Compound & System & Theory & Remark & Result \\
\hline
gaseous TiClBr2 & name: dibromochlorotitanium & CCSD(T)//ωB97X-D3(BJ) & not checked against measurements; a large triples correction & IP_ad 8.61 eV \\
gaseous Ta(NEt2)2 & name: bis(diethylamido)tantalum & B2GP-PLYP-D3(BJ)//ωB97X-D3(BJ) & not checked against measurements; a ground state's spin is unsure & adiabatic ionization potential with rearrangement of the cation 5.49 eV \\
gaseous Fe(CO)3(N2) & name: tricarbonyl(dinitrogen)iron & ωB97M-V//ωB97X-D3(BJ) & not checked against measurements; far from the other functionals; a ground state's spin is unsure & IP_ad 6.54 eV \\
gaseous GaMeCl2 & name: dichloro(methyl)gallium & PBE0-D3(BJ)//ωB97X-D3(BJ) & not checked against measurements & IP_ad 10.18 eV; EA_adiab 1.15 eV; vertical photodetachment energy of the anion 2.34 eV \\
gaseous Hnacnac & name: N,N'-dimethyl-2,4-pentanediimine (enamine) & r2SCAN-D4//ωB97X-D3(BJ) & - & IP_ad 6.72 eV \\
gaseous c-C4HF7 & name: heptafluorocyclobutane & r2SCAN-D4//ωB97X-D3(BJ) & not checked against measurements & adiabatic ionization potential with rearrangement of the cation 10.54 eV; adiabatic EA (large bond elongation in the anion) 0.63 eV; vertical detachment energy of the anion (strongly elongated geometry) 3.11 eV \\
gaseous GeCl(NMe2)2 & name: chlorobis(dimethylamido)germanium & ωB97M-V//ωB97X-D3(BJ) & not checked against measurements & IP_ad 6.44 eV; vertical electron affinity (VEA) 1.65 eV; EA_adiab 2.49 eV; vertical photodetachment energy of the anion 2.90 eV \\
gaseous SeEt2 & name: diethylselenium & PBE0-D3(BJ)//ωB97X-D3(BJ) & not checked against measurements & IP_ad 7.89 eV \\